[r²SCAN+D3(BJ)] LaSbO4 in I41/a: average electron effective mass = 0.49 m_0
[hybrid DFT (HSE06)] ordered ZnTe₀.₇₅Se₀.₂₅ in Cm: average electron effective mass = 0.18 m_0
[DFT (LDA)] MgB₂S₄ in I4/m: average electron effective mass = 0.58 m_0
[TASK] ScInSe2 in P63/mmc (remark: doubtful): average electron effective mass = 0.41 m_0